fluorinated wurtzite ZnO(10-10) (F coverage 11.9 nm⁻²), surface Zn atom (bonded to 3 O and 2 F; 1.4 Å below the adsorbate-free surface's top heavy atom) beside intact adsorbed aniline, surface concentration Γ = 0.75 nm⁻² by HSE06 ΔSCF on r2SCAN+rVV10 geometries (remark: its lab check passed, but had no case like this; the surface is metastable, as it has a lower form; its calibration, in a metal, may not carry over; a bond of the surface opens) → Zn 2p3/2 core-level binding energy (CLBE, from the surface's pre-adsorption vacuum level, aligned to one measured peak) 1028.29 eV